First-principles data

Calculations on wurtzite ZnO [P63mc] with harmonic phonons in HSE06 (as a correction to r2SCAN's) yield a 1D u_rms (O, 298 K, HSE06) of 0.08 Å and a HSE06 oxygen phonon band center of 453 cm^-1.